compound  symmetry  functional  result
Rb2Ag2ZrSe3S  P1  r2SCAN + SOC  spin splitting of the valence band 23 meV; valence-band spin-splitting strength αv 0.11 eV Å; spin splitting ΔCB 0.00 meV
Rb₃Be₂PaO₆  P-3m1  r²SCAN  number of 2p electrons per oxygen atom in filled states 4.9; oxygen 2p band centre (filled states only, valence band top at zero) -1.81 eV